DFT results

Formula  Symmetry  Theory  Strain ε at the optimal simple lattice match with InP(001) [%]
Fe3Co3Si2  R3m  r2SCAN  5.9